r²SCAN+rVV10 predicts that SiSeS (space group P21/c, monoclinic) has a Si RMS displacement per axis at 298 K of 0.134 angstrom, a Se RMS displacement per axis at 298 K of 0.146 angstrom and a S RMS displacement per axis at 298 K of 0.149 angstrom.
DFT (r2SCAN) predicts that mückeite (BiCuNiS3) has a Bi RMS displacement per axis at 298 K of 0.110 angstrom, a Cu RMS displacement per axis at 298 K of 0.118 angstrom, a Ni RMS displacement per axis at 298 K of 0.094 angstrom and a S RMS displacement per axis at 298 K of 0.098 angstrom.
DFT (r2SCAN) predicts that BaSrSi (space group Pnma, orthorhombic) has a Ba RMS displacement per axis at 298 K of 0.142 angstrom, a Sr RMS displacement per axis at 298 K of 0.123 angstrom and a Si RMS displacement per axis at 298 K of 0.123 angstrom.
r²SCAN+rVV10 gives 1T-zirconium diselenide a Zr RMS displacement per axis at 298 K of 0.101 angstrom and a Se RMS displacement per axis at 298 K of 0.095 angstrom.
r²SCAN+U predicts that βI-lithium cobalt silicate has a Li RMS displacement per axis at 298 K of 0.103 angstrom, a Co RMS displacement per axis at 298 K of 0.081 angstrom, a Si RMS displacement per axis at 298 K of 0.068 angstrom and an O RMS displacement per axis at 298 K of 0.083 angstrom.
DFT (r2SCAN) predicts that A15 Ta3Sn has a Ta RMS displacement per axis at 298 K of 0.074 angstrom and a Sn RMS displacement per axis at 298 K of 0.073 angstrom.
r²SCAN+U predicts that Cs3MnO3 (space group P-1, triclinic) has a Cs RMS displacement per axis at 298 K of 0.142 angstrom, a Mn RMS displacement per axis at 298 K of 0.110 angstrom and an O RMS displacement per axis at 298 K of 0.141 angstrom.
DFT (r2SCAN) predicts that La2Te4O11 (space group C2/c, monoclinic) has a La RMS displacement per axis at 298 K of 0.088 angstrom, a Te RMS displacement per axis at 298 K of 0.094 angstrom and an O RMS displacement per axis at 298 K of 0.115 angstrom.